MACE-MPA-0+D3(BJ) (machine-learned potential) gives a neutral As monovacancy (site 4 of 7) in monoclinic Ga3In4As7 (space group Cm) (vs. pure elements, 42 atoms/cell) a ΔEf of 2.26 eV. RPBE gives a neutral O monovacancy (site 3 of 5) in coesite (SiO2) (supercell of 24 atoms, under oxygen-rich conditions) (remark: doubtful: it includes the strain energy of another functional's geometry) a ΔEf of 5.84 eV.